Computed values

MS-B86bl predicts that a neutral Sb interstitial in NiAu2Sb6 [P-31m] (27-atom cell, from the pure elements) (remark: doubtful: it includes the strain energy of another functional's geometry) has a formation energy of 0.63 eV.
DFT (LDA) gives La₃PSe₂ [Immm, orthorhombic] (remark: doubtful: it includes the strain energy of another functional's geometry) a formation energy of -1.92 eV/atom.